[r2SCAN on HSE06 geometries] α-Al2O3 in R-3c, La on Al's site next to a vacancy of O, charge -1, spin 1/2, about C1 symmetry, nucleus: Al with 5 O at 1.87 to 2.06 Å, 2.96 Å from the atom with the most spin: quadrupole coupling eQVzz/h of ²⁷Al = -9.30 MHz, net spin on the atom (in its Voronoi cell) = 0.003 electrons
[HSE06] wurtzite aluminium nitride, complex formed by a Zn-on-Al substitution and a Ge-on-Al substitution, charge -1, spin 1/2, about C1 symmetry, nucleus: Al with 4 N at 1.89 to 1.90 Å, 5.21 Å from the atom with the most spin (remark: this charge is never the stable one): quadrupole coupling eQVzz/h of ²⁷Al = 1.94 MHz, field-gradient asymmetry η = 0.18, net spin on the atom (in its Voronoi cell) = 0.004 electrons, net s spin on the atom (in its PAW sphere) = 0.001 electrons, net p spin on the atom (in its PAW sphere) = 0.001 electrons